We ran DFT (r2SCAN) on Pt8Sn(001) surface in I4/mmm (t_film = 5.9 Å) and found that its electron work function is 5.49 eV.
When Pt2AgB(11-20) surface in R3m (t_film = 4.5 Å) is calculated with DFT (r2SCAN), the electron work function is 4.95 eV.
When Cu8Ge(100) surface in I4/mmm (t_film = 3.8 Å) is calculated with DFT (r2SCAN), the electron work function is 4.16 eV.
When HfCu2(110) surface in I4/mmm (t_film = 6.9 Å) is calculated with DFT (r2SCAN), the electron work function is 4.20 eV.